Calculated properties

compound, space group, theory, average volume per atom [Å³/atom]
SrFe2P2, I4/mmm, DFT (r2SCAN), 18
ScRe2SiC, "Cmcm, no. 63", DFT (r2SCAN), 15
KCdCl3 (potassium cadmium trichloride), "Pnma, no. 62", r²SCAN+rVV10, 25
BaCu2, P6/mmm, DFT-PBE, 25